Simulation summary

| Compound | Space group | System | Method | Quadrupole coupling constant CQ(²⁷Al) [MHz] | Voronoi atomic spin population ρ [electrons] |
|---|---|---|---|---|---|
| wurtzite AlN | P63mc | vacancy of Al, charge 0, spin 3/2, about C3v symmetry, nucleus: Al with 4 N at 1.87 to 1.89 Å, 1.88 Å from the atom with the most spin, mean of 3 alike | DD-PBE0 on HSE06 geometries | 2.83 | 0.003 |
| α-Al₂O₃ | - | Ge_Al–V_O, charge -2, spin 1/2, about C1 symmetry, nucleus: Al with 5 O at 1.78 to 2.19 Å, 2.36 Å from the atom with the most spin | r2SCAN on HSE06 geometries | -12.9 | 0.054 |